ZnAgZrC2 (I-4m2) (at 6 GPa) was studied in DFT (PBE), where its volume change equals -5.600 %.
Within DFT (PBE), NbTiC2 (P4/mmm) (at 1.5 GPa) is found to have a volume change of -0.534 %.
Within DFT (PBEsol), CuAu-ordered InCuSe2 (at 0.5 GPa) is found to have a volume change of -0.753 %.
Within PBE+D3(BJ), AlGaNSb (R3m) (at 4 GPa) is found to have a volume change of -5.182 %.
Within DFT (PBEsol), WMo2O9 (P-3m1) (at 7.5 GPa) is found to have a volume change of -2.971 %.
KGeAsCl2 (P-6m2) (at 4.5 GPa) was studied in DFT (PBE), where its volume change equals -12.55 %.
Nb3TaN4 (R-3m) (at 3 GPa) was studied in DFT (PBEsol), where its volume change equals -0.868 %.
SnLa2N2S2 (P-6m2) (at 1 GPa) was studied in r2SCAN meta-GGA, where its volume change equals -1.077 %.
Si5C4Sn (R3m) (at 1.5 GPa) was studied in rev-vdW-DF2, where its volume change equals -1.396 %.
Within DFT (PBE), Cu2MgSiO4 (P-3m1) (at 4 GPa) is found to have a volume change of -3.099 %.
SnGaFe6 (P4/mmm) (at 15 GPa) was studied in DFT (PBEsol), where its volume change equals -6.465 %.
Within DFT (PBEsol), GaInPAs (P3m1) (at 2 GPa) is found to have a volume change of -2.837 %.
Within DFT (PBEsol), Al8C3N4 (R-3m) (at 2.5 GPa) is found to have a volume change of -1.361 %.
Within DFT (PBE), PbCu2NP (P4/mmm) (at 6 GPa) is found to have a volume change of -6.456 %.
Within DFT (PBEsol), gamma-CuTi-type AgTi (at 6 GPa) is found to have a volume change of -4.350 %.
NbZrHfVO8 (I-4) (at 4.5 GPa) was studied in r2SCAN meta-GGA, where its volume change equals -2.226 %.
ZrHf2Se6 (P-31m) (at 1.5 GPa) was studied in PBE+D3(BJ), where its volume change equals -3.781 %.
VHf (P-6m2) (at 10 GPa) was studied in DFT (PBEsol), where its volume change equals -6.955 %.
h-BN (P6_3/mmc) (at 4 GPa) was studied in rev-vdW-DF2, where its volume change equals -7.771 %.
Within DFT (PBE), TiSiO4 (I41md) (at 1.5 GPa) is found to have a volume change of -0.659 %.
Within DFT (PBEsol), HfTi2BaO6 (R32) (at 6 GPa) is found to have a volume change of -3.559 %.
Within DFT-LDA, Sc2S2Se (I-4m2) (at 3 GPa) is found to have a volume change of -3.733 %.
FeMnY2O6 (P-6m2) (at 8 GPa) was studied in DFT (PBEsol) (remark: not the ground state), where its volume change equals -4.461 %.
AlZnScC2 (P-4m2) (at 4.5 GPa) was studied in DFT (PBEsol), where its volume change equals -3.285 %.